Calculated properties

YNb3O6 [#71]
functional: HSE
computed band gap: 0.67 eV

NbCo2P3 [#187]
functional: r²SCAN+rVV10
volume: 13.0 Å³ per atom

CuNi4Se5 [#15]
functional: r²SCAN+rVV10
density: 7.21 g/cm³
cohesive energy: 4.03 eV/atom
states at Fermi level: 0.376 per eV per atom

RbFe3O5 [Fm-3]
functional: r²SCAN+U
density: 3.71 g/cm³
energy above competing phases: 148 meV/atom